Simulation summary

Formula & Symmetry & Method & Mean clamped-ion dielectric constant & Zero-frequency electronic refractive index (directional average) & Δn (ne − no) & experiment \\
\hline
rock-salt BaTe & Fm-3m & GGA-PBE & 5.913 & 2.432 & 0.000 & electronic permittivity 5.3 (rock-salt), refractive index 2.379 (at 656 nm) \\